Computed values

HSE06 hybrid DFT run on Cu2CdGeSTe3 (Cm) finished: mean atomic volume = 26 Å^3/atom
PBEsol+DMFT run on Ba2V3O9 (P21), Br substituting for V (site 2 of 3), 1 in 6 finished: long-time d-shell moment in the paramagnet (maximum over sites) = 0.994 μB, maximum equal-time d-shell moment = 1.598 μB
rVV10 run on In8Te2Se3S3 (Cm, #8), nanosheet, 2 layers (remark: doubtful) finished: valence band maximum below the vacuum level = 5.4 eV
DFT (PBEsol) run on Mg2Hg3S4Se (I-4m2, #119) finished: CBM effective mass = 0.08 m0
r2SCAN meta-GGA run on Ge5Si2C (Cmm2, #35) finished: cell length a = 7.492 Å, b lattice parameter = 7.566 Å, c-axis length = 5.324 Å, density = 4.747 g/cm^3, mean nearest-neighbour distance = 2.177 Å, average distance from Si to the nearest atom = 2.006 Å
DFT (PBEsol) run on α-GeTe, iron on the germanium site, 12.5% Fe finished: total magnetic moment per cell = 3.937 μB, maximum local spin moment = 3.086 μB
HSE06 hybrid DFT run on PdAl4Si (I41/amd), neutral Si vacancy, 48-atom cell finished: density of states N(E) averaged over approximately E_F ± 0.4 eV = 0.233 states/eV per atom
DFT-LDA run on calcium cobalt fluoride (CaCoF4) (I41/a, #88), (001) facet, 10.9 Å film finished: valence band maximum below the vacuum level = 5.4 eV